1. MoW4TaAs6 in P3m1, trigonal: r2SCAN-L average DOS within approximately ±0.4 eV of the Fermi level 0.997 states/eV per atom
2. NbP in Pnma, orthorhombic: r2SCAN meta-GGA average DOS within approximately ±0.4 eV of the Fermi level 0.473 states/eV per atom, Hill-averaged shear modulus G_H 102.6 GPa, aggregate Young's modulus Y (VRH) 260.7 GPa, Poisson's ratio (Voigt–Reuss–Hill average) 0.271, polycrystalline longitudinal sound velocity 6.937 km s⁻¹, polycrystalline shear wave velocity 3.890 km s⁻¹
3. ReNb2WSe8 in P-6m2: r2SCAN+rVV10 average DOS within approximately ±0.4 eV of the Fermi level 0.528 states/eV per atom
4. Cu3AsS3Se in Aem2, orthorhombic: vdW-DF2 average DOS within approximately ±0.4 eV of the Fermi level 0.263 states/eV per atom
5. YAl12 in Fm-3m: r2SCAN meta-GGA average DOS within approximately ±0.4 eV of the Fermi level 0.187 states/eV per atom, Hill-averaged shear modulus G_H 15.09 GPa, aggregate Young's modulus Y (VRH) 41.52 GPa, C11 59.01 GPa, C12 53.67 GPa, C44 38.45 GPa
6. WNbSe5 in P2_1/m, monoclinic, (100)-plane biaxial strain: +2.4%, cell clamped out of plane: DFT-LDA average DOS within approximately ±0.4 eV of the Fermi level 0.220 states/eV per atom
7. Pd4W3V5 in I4mm, tetragonal, I4mm-ordered, unlike-pair fraction 50%: TASK average DOS within approximately ±0.4 eV of the Fermi level 0.704 states/eV per atom
8. Pt2S3Te in C2/m: DFT-LDA average DOS within approximately ±0.4 eV of the Fermi level 0.179 states/eV per atom